DFT results

formula & space group & system & theory & remark & result \\
\hline
beta-Ge$_{3}$N$_{4}$ (0001) surface & - & film thickness 7.8 Å & PBE+D3 & doubtful: it includes the strain energy of another functional's geometry & specific surface energy 2.1 J/m^2 \\
WC-type TaAs & - & carbon substituting for arsenic, biaxial ε$_{∥}$ = +1.5% on (0001), 5.56% C & DFT-PBE & - & unit cell dimension a 3.468 angstrom; c 3.406 angstrom; average distance from the dopant site to its 6 nearest neighbors 2.424 angstrom; volume change per atom -1.141 % \\
infinite-layer CaCuO$_{2}$ & - & strontium substituting for calcium, 1 of 8 replaced & LAK & - & average DOS within approximately ±0.4 eV of the Fermi level 0.169 states/eV per atom \\
SnSi$_{2}$ (010) surface & Imm2 & H-passivated thin film, t = 18.4 Å & HSE06@PBE & - & conduction band minimum below the vacuum level 3.7 eV \\
PbBr2 & Cmce & sheet, 1 layer & DFT-r2SCAN & - & conduction band minimum below the vacuum level 4.1 eV \\
In4AsP2Sb & P-42m & - & LAK & - & average volume per atom 30 Å³ per atom \\
GaPO4 & C2221 & (110) surface, 14.5 Å film & DFT (LDA) & - & specific surface energy 0.9 J/m^2 \\
ordered Hf$_{0.5}$Zr$_{0.5}$O$_{2}$ (010) surface & Cmmm & film thickness 10.4 Å & DFT-PBE & - & conduction band minimum below the vacuum level 4.1 eV \\